Formula  Space group  System  Theory  Volume per atom [A^3/atom]
Sn3O5  Immm  -  r2SCAN+rVV10  12.3
Zn2Ni2O5  P-1, #2  -  r2SCAN+U  10.0
ScGeO2(BO3)  Cc  -  r²SCAN  10.0
ZnPtO2  Pm, #6  -  r²SCAN  12.0
GeN  Pnnm  -  r²SCAN  14.7
GaZrTaN4  Pnma, #62  no spin  r²SCAN  12.2
Ti2SeS2  C2/m, #12  -  r2SCAN+rVV10  18.2
MgSbTe  Cm  -  r2SCAN+rVV10  32.5
Tc5RuSb  P4/mmm, #123  -  r²SCAN  16.3
ordered Sn0.5Ge0.5S  P21, #4  -  r²SCAN  25.5
Ba2SnTcO6  P4/mmm, #123  -  HSE  13.5
ScCrTaO7  P1, #1  -  r2SCAN+rVV10  12.8
antimony arsenide  R-3m, #166  -  r2SCAN+rVV10  26.2
NaFeGe  Pmmn, #59  -  r²SCAN  19.3
ScIn3Se6  R3m, #160  no spin  r2SCAN+rVV10  27.3
PaNiAg4  F-43m, #216  -  r²SCAN  18.4